Computed values

According to PBEsol + Boltzmann transport with a constant mean free path, Pt2Mo-type VNi2 (Immm) (r2SCAN structure, axes a < b < c) (remark: not checked against measurements) has a transverse orbital magnetoresistance Δρ/ρ at Bλ = 100 T nm (averaged over three axes) of 0.48 %, a transverse orbital magnetoresistance Δρ/ρ at Bλ = 1000 T nm (averaged over three axes) of 17 %, an orbital magnetoresistance with field parallel to current (average of three axes, B times mean free path = 100 T nm) of 0.36 % and an orbital magnetoresistance with field parallel to current (average of three axes, B times mean free path = 1000 T nm) of 12 %.
According to HSE06 on r²SCAN geometries, an O atom (bonded to 1 Ga and 2 Zn; 3.65 Å from the defect) at interstitial H (charge +1; as a hydroxyl; nearest metals In at 2.5 Å, Zn at 2.6 Å, In at 2.6 Å, Zn at 2.7 Å and Ga at 2.9 Å) in low-density a-InGaZnO₄ (ρ = 5.53 g/cm³) (remark: such values missed their lab check; a learned potential made the glass; includes a lasting rearrangement of the glass; the sign means little, as η is near 1) has a ¹⁷O NMR quadrupolar coupling parameter C_Q of -5.22 MHz.
At the scalar-relativistic r²SCAN level, a two-atom system of uncharged Se and I in free space (lowest potential curve found, separated-atom asymptote set to zero) (remark: not checked against measurements) shows a pair potential V(r) at r = 1.3 Å of 64.63 eV, a pair potential V(r) at r = 1.4 Å of 43.10 eV, a pair potential V(r) at r = 1.5 Å of 28.12 eV, a pair potential V(r) at r = 1.6 Å of 17.72 eV, a pair potential V(r) at r = 1.8 Å of 5.716 eV and a pair potential V(r) at r = 2 Å of 0.360 eV.
At the GGA-PBEsol level, Cᵢ migration in beta-gallium oxide (C2/m) (path: the lowest for long-range travel along one line, charge 0) (remark: not checked against measurements) shows a migration barrier of 1.67 eV, a migration volume (positive if pressure raises the barrier) of 2.2 Å^3, a biaxial strain sensitivity of the activation energy for migration, (001) plane, tension positive of 9 meV/% and a strain sensitivity of the diffusion (migration) barrier, ∂Em/∂ε, uniaxial stress along [100], tension positive of 61 meV/%.
According to LAK, orthorhombic As₂NbNi (Pnma) (relaxed using the r2SCAN functional, b the shortest axis and c the longest) has a Fermi velocity averaged over the Fermi surface of 3.71 ×10⁵ m/s.
According to harmonic transition-state theory on optB88-vdW//rev-vdW-DF2, the reaction Co(acac)3* → Co(CH3C(O)CHC(CH2)O)(acac)2* + H* on Al/Co-terminated CoAl(110) (acac: acetylacetonate) (remark: the same calculation in rev-vdW-DF2 missed its lab check on barriers) has a log₁₀ of the forward rate constant kf (s⁻¹) at 200 °C of 11.1, a log₁₀ of the forward rate constant kf (s⁻¹) at 300 °C of 11.4, a log₁₀ of the forward rate constant kf (s⁻¹) at 400 °C of 11.5 and a log10 of the reaction probability per gas-surface collision at 300 °C of 0.0.
At the transition-state theory on r²SCAN+rVV10 level, one triplet O2 molecule in OH-containing amorphous SiO₂ (OH/Si molar ratio 1/6, cell composition Si₃₆O₇₅H₆) (remark: not checked against measurements; the glass is a bond-switching model; the search can miss sites where the gas takes an electron or reacts; uncertain by an order of magnitude or more; a real film may be far more permeable) shows a log10 P (P in mol m⁻¹ s⁻¹ Pa⁻¹, dilute gas, 25 °C, median of 5 cells) of -26.8, a log10 P (P in mol m⁻¹ s⁻¹ Pa⁻¹, dilute gas, 200 °C, median of 5 cells) of -22.3 and a log10 P (P in mol m⁻¹ s⁻¹ Pa⁻¹, dilute gas, 400 °C, median of 5 cells) of -19.9.
At the r²SCAN+rVV10 level, silanol-terminated alpha-cristobalite SiO₂ (101) surface (4.9 single OH/nm²) after a HF uptake of 4.9 molecules/nm² (A = 1.63 nm² per surface cell) shows a mean net atomic charge (Bader) of added F with 1 Si neighbours of -0.86 e and a d(F-Si), mean for added F bonded to 1 Si of 1.576 Å.
At the transition-state theory with Eckart tunneling on PW6B95-D3(BJ)//ωB97X-D3(BJ) level, the gas-phase ligand exchange SiBr4 + AlH(CH3)2 → SiHBr3 + Al(CH3)2Br (remark: not checked against measurements; overstated, as the saddle lies below the reactants) shows a log10 of the high-pressure-limit rate constant (cm³ molecule⁻¹ s⁻¹) at 100 °C of -13.8, a log10 of the high-pressure-limit rate constant (cm³ molecule⁻¹ s⁻¹) at 200 °C of -14.0, a log10 of the high-pressure-limit rate constant (cm³ molecule⁻¹ s⁻¹) at 300 °C of -14.2 and a log10 of the high-pressure-limit rate constant (cm³ molecule⁻¹ s⁻¹) at 400 °C of -14.2.
According to ωB97M-V/SMD//B3LYP-D4, aqueous Ge-H bond hydrolysis in GeH(GeH₃)₂-H (a Ge model cluster) (direct reaction in pure water with 6 more waters included explicitly, no intermediate adduct) (remark: this method missed its lab check; ωB97M-V's barriers for Ge and SiGe are far above those from measured etch rates) has a gas-phase electronic contribution to the activation free energy at 25 °C of 201.0 kJ mol⁻¹, a continuum solvation component of the Gibbs free energy barrier at 25 °C of -51.7 kJ mol⁻¹, a contribution of the zero-point energy change to the free energy of activation at 25 °C of -5.3 kJ mol⁻¹, a thermal enthalpy term in the activation free energy at 25 °C of 0.5 kJ mol⁻¹ and an activation entropy term −TΔS‡ at 25 °C of 47.9 kJ mol⁻¹.
According to PBE0-D3(BJ), gaseous InBr3(C2H4) has an In-Br internuclear separation (center-ligand) of 2.462 Å, an In-C internuclear separation (center-ligand) of 2.758 Å, a q(In) of the central atom, IAO of 0.79 e and a Bader partial charge on the In centre of 1.44 e.
According to r²SCAN+rVV10, the reaction N-MoF5* + N2H4 → N-MoF4(NHNH2)* + HF (co-reactant's ligand exchange; following N-H* + MoF6 → N-MoF5* + HF; the grafted Mo is bonded to one N of the surface; one surface proton has also moved) on β-Si₃N₄(0001) surface with 6.0 NH₂/nm² and 6.0 NH/nm² (lateral cell area of 1.50 nm²) (remark: the saddle covers only a later part of the step) has a Bader net atomic charge on the reacting Mo atom, transition state of 2.78 e, a Bader net atomic charge on the reacting F atom, transition state of -0.79 e, a Bader net atomic charge on the reacting N atom, transition state of -0.78 e and a Bader net atomic charge on the reacting H atom, transition state of 0.60 e.